* methylated amorphous SiO2 with 2.8 Si-CH3/nm² and 1.4 OH/nm² (model of SiOCH), reaction O-H* + Hf(OiPr)4 → O-Hf(OiPr)3* + iPrOH (Hf(OiPr)4 = tetraisopropoxohafnium), 1.45 nm² cell: r2SCAN+rVV10 (remark: one patch of a glass that a learned potential made; the slab may have a lower form) QTAIM charge of the reacting H atom at the transition state 0.63 e, QTAIM charge of the reacting Hf atom at the transition state 2.67 e